bare tetragonal SrTiO3(001), TiO2-ended, ordered monolayer of the phosphonic acid C6H7O3P (R-PO(OH)2 → RPO3H* + H*, R = phenyl, H* on a surface anion), Γ = 2.2 molecules nm⁻², 2/cell
functional: optB88-vdW on rev-vdW-DF2 geometries
remark: not checked against measurements
ΔE<sub>rxn</sub> per molecule (vs uncoated surface + gas, negative if favourable): -3.53 eV

tetragonal HfSiO<sub>4</sub> (I4<sub>1</sub>/amd, No. 141), Y atom occupying a Hf lattice site complexed with a H interstitial, ground-state configuration in each charge state
functional: HSEsol
remark: not checked against measurements
relaxation volume ΔV<sub>rel</sub> of the 0 charge state: 9.1 Å³
slope of the defect formation energy versus biaxial strain in the (001) plane (tensile positive) for charge state 0: -189 meV/%
minimum ∂E<sub>form</sub>/∂ε over orientations, uniaxial tension along [100] with lateral relaxation, charge state 0: -111 meV/%
strain derivative of the defect formation energy for uniaxial stress along [100] (tensile strain positive), charge state 0, maximum over defect orientations: -68 meV/%

aqueous conversion of [Cu(C2H2N3)(C2H3N3)(H2O)3]⁺ (square pyramidal, doublet, ligand bound by 2 ring N, protonated at ring N) to [Cu(C2H2N3)(C2H3N3)(H2O)4]⁺ (octahedral, doublet, ligand bound by 2 ring N, protonated at ring N), balanced by liquid water; ligand, in any protonation state: 1,2,4-triazole
functional: ωB97M-V/SMD//B3LYP-D4 with 12 explicit outer waters and a learned potential's vibrations
remark: not checked against measurements; unsure by about 10 kJ/mol
change in standard Gibbs free energy at 25 °C: 8.0 kJ mol⁻¹

reaction HfHCp(NH)* → HfH(NH)* + (Cp)* on Hf/N-terminated HfN(100)
functional: optB88-vdW//rev-vdW-DF2
remark: the same calculation in rev-vdW-DF2 missed its lab check; the saddle has no imaginary mode on a rigid slab; a much lower path may exist; DFT didn't follow the whole path
energy barrier for the surface reaction from the adsorbed initial state: 1.54 eV

Ruddlesden-Popper Ca5Hf4O13, stress-free
functional: HSE06 on r²SCAN+rVV10 geometries
remark: not checked against measurements
ΔE<sub>f</sub> relative to 4 perovskite CaHfO<sub>3</sub> + 1 rocksalt CaO: 192.1 meV per formula unit

amorphous In-Ga-Zn oxide (In:Ga:Zn = 2:3:1), O atom (neighbours Ga at 1.84 Å (which has 4 O), In at 2.10 Å (5 O), In at 2.18 Å (6 O)), defect-free, quenched sample 8
functional: HSE06 ΔSCF on r²SCAN geometries
remark: not checked against measurements; a learned potential made the glass
ΔE<sub>B</sub>(O 1s) with respect to the pristine-film O average: -0.49 eV

cubic diamond (C), substitutional Be dopant complexed with a substitutional O dopant, spin magnetic moments of 1 and 0 μB in charge states -1 and -2, respectively
functional: DD-r²SCAN
remark: such values missed their lab check
PL band width W(0 K) for electron capture by the -1 state: 0.28 eV
PL band width W(0 K) for hole capture by the -2 state: 0.34 eV

θ-Al2O3 (C2/m), F on O's site next to F on O's site, charge -1, spin 1/2, on the O site with 3 Al at a mean 1.83 Å and the O site with 3 Al at a mean 1.79 Å, about C1 symmetry
functional: DD-PBE0 on HSE06 geometries
N↑ − N↓ summed over all Al atoms: 0.69 electrons
N↑ − N↓ summed over all F atoms: 0.04 electrons
N↑ − N↓ summed over all O atoms: 0.27 electrons